Q: What does DFT-PBEsol give for the (010) surface of Ge2STe (Cm) (8.0 Å film)?
A: The surface energy γ is 0.30 J/m2.

Task: estimate the DFT-PBEsol result for the (010) surface of Cd3SSe2 (Imm2) (6.4 Å film).
Answer: surface energy γ 0.37 J/m2

Q: What does MACE-MPA-0+D3(BJ) (machine-learned potential) give for the (11-20) surface of rhombohedral InGa2Al2Sb5 (R3m, rhombohedral) (4.5 Å thin film)?
A: The surface energy γ is 0.58 J/m2.

Q: What does PET-OMat-S+D3(BJ) (machine-learned potential) give for the (110) surface of rock-salt potassium chloride (11.0 Å thin film)?
A: The surface energy γ is 0.37 J/m2.
As measured, KCl (Fm-3m) has a surface energy of 0.11 J/m² (298 K).

Q: What does SCAN give for the (11-20) surface of wurtzite boron nitride (7.7 Å thin film) (remark: doubtful: it includes the strain energy of another functional's geometry)?
A: The surface energy γ is 2.40 J/m2.

Task: estimate the r²SCAN+D4 result for the (311) surface of fcc gold (6.2 Å thin film) (remark: doubtful: it includes the strain energy of another functional's geometry).
Answer: surface energy γ 1.28 J/m2
In experiments on Au (fcc, Fm-3m), the mean surface energy is 1.4 J/m² (solid surface tension).

Task: estimate the PET-OMat-S (machine-learned potential) result for the (110) surface of zinc-blende gallium nitride (F-43m, cubic) (8.0 Å thin film).
Answer: surface energy γ 1.75 J/m2

Q: What does DFT-PBEsol give for the (010) surface of HfNb2TiC4 (C2/m) (7.9 Å film)?
A: The surface energy γ is 3.59 J/m2.